First-principles data

## InGaZnO4 (amorphous, low density, 5.53 g/cm³), O atom (bonded to 1 In, 1 Ga and 2 Zn; 2.10 Å from the defect) at an O vacancy holding one H (charge +1; as H on metal; the missing O was bonded to 3 Ga and 1 Zn; nearest metals Ga at 2.1 Å, Zn at 2.2 Å, Ga at 2.4 Å, Ga at 2.5 Å and Ga at 3.1 Å)
HSE06 on r²SCAN geometries results
remark: such values missed their lab check; a learned potential made the glass; the structure isn't a minimum in HSE06
¹⁷O QCC (C_Q): -2.08 MHz